First-principles data

According to hybrid DFT (HSE06), an O atom (bonded to 3 Al at 1.80 to 2.01 Å; 5.1 Å from the defect's centre; 3.2 Å into the amorphous Al2O3 from the interface) at an O vacancy (charge +2; 1.2 Å into the amorphous Al2O3 from the interface) in a stack of non-crystalline Al₂O₃ layer over a non-crystalline InGa₃Zn₂O₈ underlayer (remark: one small model of the interface; includes a wider rearrangement of the stack; atoms move off their sites) has a ground-state intrinsic atomic orbital charge q_IAO of O of -0.89 e.
According to hybrid DFT (HSE06), an O atom (bonded to 1 P at 1.63 Å and 1 Si at 1.63 Å with an angle of 126°; bonded to the added P; 4.4 Å into the amorphous SiO2 from the other interface) at a Si dangling bond (backed by three O) with P in place of the Si (charge 0; 5.9 Å into the amorphous SiO2 from the interface) in a stack of model of the nitrided Si(001)–SiO₂ interface (remark: one small model of the interface) has a ground-state intrinsic atomic orbital charge q_IAO of O of -0.86 e.
At the hybrid DFT (HSE06) level, an O atom (bonded to 1 C at 1.24 Å and 1 In at 2.28 Å with an angle of 128°; bonded to the added C; 1.5 Å into the amorphous InGaZn4O7 from the interface) at C on O's site with added H (charge +7; 2.8 Å into the amorphous InGaZn4O7 from the interface) in a stack of non-crystalline Al₂O₃ layer over a non-crystalline InGaZn₄O₇ underlayer (remark: one small model of the interface; includes a wider rearrangement of the stack; an unsure alignment; atoms move off their sites) shows a ground-state intrinsic atomic orbital charge q_IAO of O of -0.52 e.
According to hybrid DFT (HSE06), an O atom (bonded to 4 Hf at 2.04 to 2.41 Å; 2.6 Å from the defect's centre; 3.4 Å into the amorphous HfO2 from the interface) at an O vacancy (charge 0; 2.7 Å into the amorphous HfO2 from the interface) in a stack of HfO2 on Si(001) (remark: one small model of the interface) has a ground-state intrinsic atomic orbital charge q_IAO of O of -0.77 e.